Calculated properties

According to r2SCAN, Hf2RhAu in P4/mmm has an E_f of -0.65 eV per atom.
At the r2SCAN+rVV10 level, Ga(NH3)2Cl3 in C2/m shows an E_f of -0.83 eV per atom.
At the r2SCAN+rVV10 level, SrZn3Sb3 (strontium zinc antimonide) in P63/m shows an E_f of -0.34 eV per atom.
At the r2SCAN level, VIr2Zn intermetallic in P4/mmm shows an E_f of -0.47 eV per atom.
According to r2SCAN, Cu2ZrTe2S in C2/m has an E_f of -0.76 eV per atom.
According to r2SCAN+rVV10, CaSnBi intermetallic in Cmcm has an E_f of -0.55 eV per atom.
According to r2SCAN, Ti2CoIr2PdAl2 in P-4m2 has an E_f of -0.91 eV per atom.
At the r2SCAN+rVV10 level, K4HI2Cl in P2/m shows an E_f of -1.45 eV per atom.
At the r2SCAN level, YCoSi2 in Cmcm shows an E_f of -0.75 eV per atom.
According to r2SCAN, Hf2Co3CuAl2 in P3m1 has an E_f of -0.38 eV per atom.
At the r2SCAN level, InPuF6 (indium plutonium fluoride) in Fm-3m shows an E_f of -3.40 eV per atom.
At the r2SCAN level, La5Pt4Au intermetallic in Immm shows an E_f of -1.17 eV per atom.
At the r2SCAN+rVV10 level, CsLaHgS3 (cesium lanthanum mercury sulfide) in Cmcm shows an E_f of -1.56 eV per atom.
According to r2SCAN, MnPd2Au5 in Pbam has an E_f of -0.23 eV per atom.
At the r2SCAN level, ScZr3Zn4 in P4/mmm shows an E_f of -0.34 eV per atom.
At the r2SCAN level, Zr2NbAl intermetallic in Cmcm shows an E_f of -0.25 eV per atom.
At the r2SCAN level, InTa2S4 in Imm2 shows an E_f of -1.11 eV per atom.
According to r2SCAN, AgSiF6 in P-1 has an E_f of -2.61 eV per atom.
According to r2SCAN+U+rVV10, Rb3Mn2I8 in R-3m has an E_f of -1.11 eV per atom.
According to r2SCAN, TaCoZn2 intermetallic in P4mm has an E_f of -0.06 eV per atom.
According to r2SCAN, NiPd2Bi4 in C2/m has an E_f of -0.15 eV per atom.
At the r2SCAN+U level, Li4MnV3O8 (lithium manganese vanadium oxide) in C2/m shows an E_f of -2.39 eV per atom.
At the r2SCAN level, Pd6GaGe in I-42m shows an E_f of -0.46 eV per atom.
At the r2SCAN+U level, GdVO3 (gadolinium vanadium oxide) in Pc shows an E_f of -3.04 eV per atom.
At the r2SCAN level, K3PaV2S6 (potassium protactinium vanadium sulfide) in C2/m shows an E_f of -1.60 eV per atom.
According to r2SCAN, YAg3Sc2S6 (yttrium silver scandium sulfide) in C2/m has an E_f of -1.44 eV per atom.
According to r2SCAN, Fe3Co intermetallic in Pmma has an E_f of -0.10 eV per atom.
According to r2SCAN, SrPd2GaAl in P4/nmm has an E_f of -0.76 eV per atom.
At the r2SCAN level, Ca4Pt4Ge3 (calcium platinum germanide) in C2/c shows an E_f of -1.02 eV per atom.
At the r2SCAN+U level, MnSeO3 in P21/c shows an E_f of -1.45 eV per atom. Experiment gives MnSeO3 (amorphous) a formation enthalpy of -165.9 kcal/mol (298 K, solution calorimetry).
According to r2SCAN+rVV10, Tl3TeS3 in C2/m has an E_f of -0.25 eV per atom.
At the r2SCAN level, FrBi(CO3)2 in C2/c shows an E_f of -1.57 eV per atom.